Simulation summary

crystal  symmetry  case  functional  remark  ΔH_f [eV per atom]  lab value
AlAuLa₄Zn₂  C2/m, no. 12  -  PET-OMAD-S (machine-learned potential)  doubtful: this method may have relaxed the cell to another structure than the given one  -0.5  -
Al₅CoNi₄  C2/m, no. 12  -  HSE  doubtful: it includes the strain energy of another functional's geometry  -0.6  -
Co₂Fe₃Pt₄  C2/m, no. 12  -  BLYP  doubtful: it includes the strain energy of another functional's geometry  -0.1  -
Cd₄Mg₃O₈Zn  Pmm2, no. 25  -  GGA-PBEsol  -  -1.7  -
NiTi₂  Fd3̄m, no. 227  -  optPBE-vdW  -  -0.3  formation enthalpy -20 kcal/mol (298 K)
Rb2TeCl4I2  I4/m  -  r²SCAN  -  -1.3  -
IrMnTiZn  F4̄3m, no. 216  -  mBEEF  doubtful: it includes the strain energy of another functional's geometry  -0.5  -
C₃MoTi₂  Pnma, no. 62  -  DFT-LDA  doubtful: it includes the strain energy of another functional's geometry  -0.7  -
In₂MgRh₃  P3̄m1, no. 164  -  PET-OMat-S (machine-learned potential)  -  -0.5  -
Ag₂GeSr₂  C2/c, no. 15  -  OFR2  doubtful: it includes the strain energy of another functional's geometry  -0.4  -
NiSn₄  P4/nbm, no. 125  -  HSE  doubtful: it includes the strain energy of another functional's geometry  0.0  -
hexagonal BaFeO₃  -  -  r²SCAN  -  -2.2  -
C15 Co₂La  -  -  rMS-RPBEl  doubtful: it includes the strain energy of another functional's geometry  0.0  -
Nb₄NiPt₃Si₈  I4̄2m, no. 121  -  GGA-PBEsol  -  -0.6  -
CrN  I4/m, no. 87  -  GGA-PBEsol  -  -0.6  CrN (Fm-3m): formation enthalpy -117 kJ/mol (298 K)
Ag₂Bi₃NaS₈Zr  C2/m, no. 12  -  mBEEF  doubtful: it includes the strain energy of another functional's geometry  -0.7  -
CuPt₁₄Ta  P4/mmm, no. 123  -  PET-OMat-S (machine-learned potential)  -  -0.2  -
H₁₂LiNa₃O₂₄Si₈  P1, no. 1  -  r²SCAN+D3(BJ)  doubtful: it includes the strain energy of another functional's geometry  -2.2  -
Ga5P2As3  Imm2  -  mBEEF  doubtful: it includes the strain energy of another functional's geometry  -0.4  -
Li₄N₂Zn  R3̄m, no. 166  -  PET-OMAD-S+D3(BJ) (machine-learned potential)  -  -0.5  -
Cd₂HgMgTe₄  R3m, no. 160  -  HSE  -  -0.6  -
NbNi2Te2Se  P21/m  sheet, 1 layer  rVV10  -  -0.3  -
Hf₄NbS₁₀  C2/m, no. 12  -  PET-OMAD-S (machine-learned potential)  doubtful: it includes the strain energy of another functional's geometry  -1.5  -
Sn₂Ta  Fddd, no. 70  -  GGA-PBEsol  -  -0.1  -
Cl₂Li  P1̄, no. 2  -  HSE  doubtful: it includes the strain energy of another functional's geometry  -1.3  -
HgKTeTl  F4̄3m, no. 216  -  PET-MAD-S 1.6 (machine-learned potential)  -  -0.6  -
BiPSc₂  P6₃/mmc, no. 194  -  HSE  doubtful: it includes the strain energy of another functional's geometry  -1.3  -
B₂C₂Sr  I4/mcm, no. 140  -  GAM  -  0.0  -
As₃Cd₂PPb₂  C2, no. 5  -  SevenNet-0 (machine-learned potential)  -  0.1  -
scheelite O₄SmV  -  -  GGA-PBEsol  -  -2.9  -
As₂Ba₄BiSbZn₂  Pm, no. 6  -  HSE  -  -1.0  -
CrW₈  I4/mmm, no. 139  -  HSE  -  0.1  -